Simulation summary

At the r²SCAN level, a (2 1 1) slab of AlLaSrGeO6 in F-43m shows a surface energy γ of 1.43 J m⁻².

At the r²SCAN level, a (1 1 1) slab of Ni2Te3O8 in C2/c shows a surface energy γ of 0.45 J m⁻².

At the r²SCAN level, the (012) surface of LiVO3 in P21/c (remark: perhaps lowered by a distortion) shows a surface energy γ of 0.47 J m⁻².

According to r²SCAN, the (20-23) surface of ReB3 in P-6m2 has a surface energy γ of 3.18 J m⁻².

According to r²SCAN, the (12-32) surface of In3AlO6 in R-3 has a surface energy γ of 1.47 J m⁻².

According to r²SCAN, a (1 0 1) slab of Pt2Ta in Immm has a surface energy γ of 1.96 J m⁻².

At the r²SCAN level, the (11-20) surface of ScTi2Ru3 in P-3m1 shows a surface energy γ of 2.58 J m⁻².

At the r2SCAN+rVV10 level, a (3 5 -1) slab of AuIr9Zr6Hf4Ge2Sb8 in Cm (remark: may be polar) shows a surface energy γ of 2.04 J m⁻².

At the r²SCAN level, a (0 0 1) slab of Ga2Cu2Ba in I4/mmm shows a surface energy γ of 0.77 J m⁻².

According to GGA-PBEsol, the (100) surface of BaAg4Cd in Cmmm has a surface energy γ of 0.77 J m⁻².

At the r²SCAN level, a (1 1 4) slab of Pt7HoGe2 in I4/mmm shows a surface energy γ of 1.62 J m⁻².

According to r2SCAN+rVV10, a (1 0 1) slab of RhYSi2 in Cmcm has a surface energy γ of 1.67 J m⁻².